First-principles data

Calculations on the strontium aluminum phosphide SrAl$_2$P$_2$ (P6$_3$/mmc) with DFT (PBEsol) yield a volume of 22.4 Å^3/atom. Calculations on intermetallic NaNi$_2$In$_2$ (C2/m) with PET-OMat-S (machine-learned potential) yield a volume of 20.3 Å^3/atom. With DFT (r2SCAN), we obtain for the uranium cobalt platinum germanide U$_2$CoPtGe (Pmc2$_1$) a magnetic moment of 0.56 Bohr magnetons per atom. With EAM (force field), we obtain for Zr3PdNiCuAl3 (P-6) (+1.5% biaxial strain in the (11-20) plane) an energy relative to the unstrained structure of 1.800 meV per atom and a mean in-plane stress (negative in compression) of 1.107 GPa. With DFT (PBEsol), we obtain for Ca$_4$As$_2$BrI (R$\bar{3}$m) an effective mass of electrons of 0.42 m_0. With rVV10, we obtain for Mo$_2$Pt$_2$Se$_5$Te$_3$ (P3m1) a lowest q = 0 optical phonon frequency ν$_{opt}$ (minus sign if imaginary) of 17.07 cm^-1. With DFT (r2SCAN), we obtain for intermetallic Ti$_2$Cu$_3$ (P4/nmm) (+3.6% biaxial strain in (001), no Poisson relaxation) (remark: doubtful) an energy relative to the unstrained structure of 33.39 meV per atom. Calculations on intermetallic NbMoCo$_6$ (P4/mmm) with DFT (PBEsol) yield a lowest q = 0 optical phonon frequency ν$_{opt}$ (minus sign if imaginary) of 148.2 cm^-1. With HLE17, we obtain for the magnesium tin cadmium sulfide Mg$_2$SnCdS$_4$ (C2/m) (keeping the Mg$_2$SnCdSe$_4$ lattice) a calculated lowest direct bandgap of 2.327 eV. Calculations on the molybdenum iridium nitride Mo$_3$IrN (Pm$\bar{3}$m) with hybrid DFT (HSE06) yield a DOS within ~0.2 eV of E$_F$ of 0.638 states/eV per atom. With DFT (r2SCAN), we obtain for the sodium iron oxide Na$_3$FeO$_4$ (I4/mmm) (remark: not the ground state) a largest local magnetic moment (spin contribution) of 3.042 μ_B. With DFT (PBEsol), we obtain for BaAg2SnSe3Te (P1) a volume of 28.5 Å^3/atom. Calculations on intermetallic CoCu$_8$ (I4/mmm) with DFT (r2SCAN) yield a volume of 11.5 Å^3/atom. Calculations on Y$_2$SbO$_2$ (I4/mmm) with hybrid DFT (HSE06) (remark: doubtful: it includes the strain energy of another functional's geometry) yield an enthalpy of formation of -2.91 eV atom⁻¹. With rVV10, we obtain for TiMoReSe6 (P3m1) (remark: doubtful) a DOS spin polarization near E$_F$ of 17.09 %. Calculations on Ru2PdSi2 (P4/mbm) with DFT (r2SCAN) yield a volume of 13.3 Å^3/atom.